* a single Zn adatom on one layer of pseudomorphic Zn on Cu(111): transition-state theory on RPBE with r2SCAN+rVV10's prefactor (remark: not checked against measurements; the added element's arrangement is assumed; only a scale, as the barrier is under 3 kT) rate constant k_hop(25 °C) per path, easiest direction 1.1e+12 s⁻¹, rate constant k_hop(100 °C) per path, easiest direction 1.1e+12 s⁻¹, rate constant k_hop(250 °C) per path, easiest direction 1.1e+12 s⁻¹, rate constant k_hop(400 °C) per path, easiest direction 1.2e+12 s⁻¹